| Crystal | Space group | Theory | Result |
|---|---|---|---|
| PdAu2Zn6 | Immm | DFT (r2SCAN) | reflectance (λ = 450 nm) 66 %; reflectance (λ = 550 nm) 79 %; reflectance (λ = 633 nm) 82 %; reflectance (λ = 650 nm) 83 % |
| Fe3Mo5N8 | C2/m | DFT (r2SCAN) | volume dependence of the magnetic moment, ∂ln m/∂ln V 0.30; bulk modulus −V(∂P/∂V) 277 GPa |
| CaLaCu2 | Fm-3m | DFT (r2SCAN) | real part of the dielectric constant at a wavelength of 633 nm 0.60; absorptive part ε_2 of the complex permittivity for 633 nm light 7.6 |
| C6H18Cl4P2Si | P2_1/c | r²SCAN+rVV10 | stiffness coefficient c46 -0.1 GPa |